First-principles data

LaY3Sc4O12 (Pm, No. 6) by r2SCAN meta-GGA -> average sound velocity vm 4.58 km s⁻¹, maximum sound velocity over all directions 7.93 km s⁻¹, minimum sound velocity over all directions 3.80 km s⁻¹, polycrystalline specific acoustic impedance ρv_L 38.8 MRayl, κ_min (Cahill, 300 K) 1.28 W/mK